Simulation summary

Crystal; Functional; Hole eff. mass (directional harmonic avg.) [m0]
α-sodium molybdate; r2SCAN; 7.066